Simulation summary

tetragonal GeZrO4 (space group P-4m2, No. 115) was studied in GW (G0W0 from PBE), where its theoretical Eg (direct) equals 1.811 eV.
rhombohedral Ga5P4As (space group R3m, No. 160) was studied in DFT-PBEsol, where its mh* (harmonic average over directions) equals 0.194 m₀, its Voigt–Reuss–Hill shear modulus equals 50.96 GPa, its Young's modulus (Voigt–Reuss–Hill average) equals 126.5 GPa, its c11 equals 158.2 GPa and its c12 equals 48.09 GPa.
Within DFT-r2SCAN, Hf5C4N (space group R-3m) is found to have a cell volume per atom of 12 A^3/atom.
Within DFT-PBEsol, orthorhombic SnGeO4 (space group Cmmm, No. 65) is found to have a softest optical mode frequency at q = 0 (negative if unstable) of 116.1 cm⁻¹.